Compound & Space group & Case & Theory & Computed E$_{gap}$ [eV] \\
\hline
ZnAsP & I212121 & - & LDA & 0.48 \\
tetragonal CdLiKTe$_{2}$ & I-4m2, no. 119 & on the lattice of KLiMgTe2 & TASK & 2.77 \\
monoclinic InAgRbF$_{6}$ & C2, no. 5 & - & LDA & 0.00 \\
tetragonal Pt$_{3}$PdHf$_{2}$ & P4mm, no. 99 & on the lattice of Hf2PdAu3 & HSE06 & 0.00 \\